We ran r2SCAN on ordered Mo0.5W0.5FePt2 (space group P4/mmm) (1:1 superlattice) and found that its elastic constant C13 is 169.9 GPa, its elastic constant C33 is 391.0 GPa, its elastic constant C44 is 134.2 GPa, its largest spin moment on one atom is 3.291 μB, its orbital moment of the most magnetic element is 0.058 μB and its Poisson's ratio (Hill average) is 0.279.